Simulation summary

crystal; space group; system; method; remark; surface energy σ [J/m²]
AgCu₂Sn(100) surface; No. 40; t_film = 6.7 Å; PBEsol+D3(BJ); doubtful: it includes the strain energy of another functional's geometry; 1.79
diiron silicide(001) surface; No. 139; t_film = 4.4 Å; WC; doubtful: it includes the strain energy of another functional's geometry; 3.05
NiSi₄Ti(112̄0) surface; No. 166; t_film = 7.3 Å; PBE; doubtful: it includes the strain energy of another functional's geometry; 1.41
Al2SeS; Pmn21; (100) surface, 7.5 Å film; PBE; -; 0.51
HfTiSi2; Pmn21; (100) surface, 7.4 Å film; PBE; doubtful: it includes the strain energy of another functional's geometry; 1.88
epsilon-Ag3Sn; Pmmn; (100) surface, 4.8 Å film; PBEsol; -; 0.79
Ag₂GaLi(110) surface; No. 225; t_film = 4.5 Å; PBEsol; doubtful: it includes the strain energy of another functional's geometry; 0.88
BiSb₃Se₃Te₃(010) surface; No. 8; t_film = 8.3 Å; PET-OMat-S (machine-learned potential); -; 0.20